Within LDA on r2SCAN+rVV10 geometries, a freestanding ZrO2 membrane with (101) faces and 6 cation layers, derived from the tetragonal P42/nmc polymorph (Y one cation layer below the outermost, 2 Y-for-Zr substitution and 1 missing O per 45 Å² cell, nothing adsorbed, axes of the 3.6 × 3.6 × 5.2 Å cell) (remark: not checked against measurements) is found to have an E_sol (from bixbyite Y2O3, releasing m-ZrO2) of -0.583 eV per Y and a change in vacuum-level discontinuity on dopant incorporation (surface near the dopants minus remote surface) of -0.95 eV.
Within r²SCAN, H in an interstitial position neighboring Mg incorporated on the Si sublattice in 4H-CSi in P63mc (4H polytype, charge -1, Cs symmetry, atom: the defect's H, with 1 C and 1 Mg as neighbours) is found to have an angle at the hydrogen atom between its bonds to C and Mg of 128 °.
Within PBE0-D3(BJ)/SMD//B3LYP-D4, the aqueous cleavage of the Si-Br bond of SiH3-Br by water (3 further explicit waters, in pure water, associative path) (remark: this method missed its lab check; the change with temperature is unreliable; rough, as its top isn't a saddle) is found to have a log10 of the pseudo-first-order Eyring rate constant per bond in s⁻¹ at 80 °C in pure water of 9.1 and a log10 of the pseudo-first-order Eyring rate constant per bond in s⁻¹ at 160 °C in pure water of 8.8.
Within HSE06 on r2SCAN+rVV10 geometries, wurtzite-structure Ga0.75Sc0.25N with 4.17% of its cation sites occupied by Lu (zero stress, single Ga34Sc12Lu2N48 SQS, homogeneous polarization switching via the nonpolar h-BN-like phase) is found to have a computed E_gap (at the transition state) of 2.67 eV.